compound	symmetry	theory	Hund's coupling J in the frontier d bands by constrained RPA [eV]	ratio of the cost of moving an electron between two ions to its orbitals' spread by hopping	ratio U/W of the frontier d bands by constrained RPA	repulsion U in the frontier d bands by constrained RPA [eV]
VO2	Pbcn	constrained RPA (on r2SCAN's bands without spin)	0.41	1.04	1.37	3.1